We ran DFT-HSE06 on MgGa2SSe3 (P1, #1) (under uniaxial strain of +2% in the [001] direction, other dimensions fixed) and found that its computed energy band gap is 2.98 eV.